Computed values

Formula  Case  Functional  Remark  Segregation energy from a substitutional site in bulk Ag (negative if bound) (most stable site) [eV]
sigma-5 (310)[001] symmetric tilt grain boundary in fcc Ag with Ga impurity  one solute per 1.07 nm² of boundary area  RPBE  the same calculation in r2SCAN missed its lab check  -0.22